Simulation summary

r2SCAN+rVV10 gives C₈H₂₀AlNO (P1̄) a rigidity modulus of 5.5 GPa, an E of 14.2 GPa, a lateral contraction ratio ν of 0.28, a density of 1.14 g/cm^3, a bulk modulus of 10.5 GPa and an AU of 1.8. r2SCAN predicts that Ba6ZnIn5 (Cmmm) has an In 5p electron count per atom (filled states) of 2.7 and a barycentre of the filled part of the In 5p band referenced to the Fermi energy of -0.96 eV. r2SCAN predicts that Ag₃BaIn₃ (Pmmn) has an imaginary part of the dielectric constant due to interband transitions at 0.5 eV of 90, an imaginary part of the dielectric constant due to interband transitions at 0.75 eV of 63, an imaginary part of the dielectric constant due to interband transitions at 1 eV of 48, an imaginary part of the dielectric constant due to interband transitions at 1.25 eV of 34, an imaginary part of the dielectric constant due to interband transitions at 1.5 eV of 23 and an imaginary part of the dielectric constant due to interband transitions at 2 eV of 14. r2SCAN shifted to the HSE06 gap predicts that Ga₂RaS₆Si (P1) has a n∞ of 2.26, an ε_inf of 5.09, an index of refraction at 589 nm of 2.34, a birefringence Δn at long wavelengths of 0.033, a birefringence at 589 nm of 0.040 and an Abbe's number of 21. r2SCAN predicts that Zr6PdSb2 (P-62m) has an average QTAIM charge of Zr of 1.01 e, an average QTAIM charge of Pd of -2.34 e and an average QTAIM charge of Sb of -1.86 e. r2SCAN+rVV10 predicts that C₂H₆OSe (P1̄) has a calculated minimum vertical gap between the valence and conduction bands of 4.16 eV. r2SCAN predicts that AtHO₆Sr₂ (P1) has a r2SCAN Eg w/o SOC of 1.81 eV. r2SCAN+rVV10 predicts that I₅PSc₄ (C2/m) has a free-carrier plasma frequency of 1.81 eV, a Fermi-surface rms average of vF of 3.25 ×10⁵ m/s, a product of resistivity and mean free path of 53.6 ×10⁻¹⁶ Ω m², a minimum plasma frequency of 0.47 eV, a maximum plasma energy ħω_p of 3.03 eV and a ρλ along the most favorable axis of 20.1 ×10⁻¹⁶ Ω m². r2SCAN predicts that Ba₆Cl₂O₁₂Ru₃ (P3̄m1) has a stiffness matrix element C11 of 110 GPa, a stiffness matrix element C12 of 37.2 GPa, a stiffness matrix element C13 of 33.3 GPa, a stiffness matrix element C33 of 110 GPa, a stiffness matrix element C44 of 13.0 GPa and a stiffness matrix element C14 of 1.5 GPa. r2SCAN predicts that O₈RbTlW₂ (P3̄m1) has an E_f of -1.99 eV atom⁻¹. r2SCAN gives BiIn₆Mg₂ (C2/m) a density of states at the Fermi level with spin-orbit coupling of 0.44 per eV per atom. r2SCAN predicts that Ce3PdPt2InSn2 (Amm2) has a magnitude of the Ce spin magnetic moment with spin-orbit coupling of 0.88 Bohr magnetons. r2SCAN gives Ru₂ScTa (Fm3̄m) a V/N of 15.8 Å3/atom. HSE06 gives Li2PHSe4 (Pmn21) a calculated minimum vertical gap between the valence and conduction bands of 2.57 eV and a calculated fundamental gap including spin–orbit effects of 2.29 eV. r2SCAN gives Nb₂Te₃ (P2₁/m) a reflectance trough wavelength of 520 nm and a reflectivity at the dip of 40 %. r2SCAN predicts that Sc2MnFeGe2C (Cm) has a Sc 3d electron count per atom (filled states) of 1.9, a barycentre of the filled part of the Sc 3d band referenced to the Fermi energy of -2.38 eV, a Mn 3d electron count per atom (filled states) of 5.8, a barycentre of the filled part of the Mn 3d band referenced to the Fermi energy of -2.44 eV, a Fe 3d electron count per atom (filled states) of 6.8 and a barycentre of the filled part of the Fe 3d band referenced to the Fermi energy of -2.62 eV.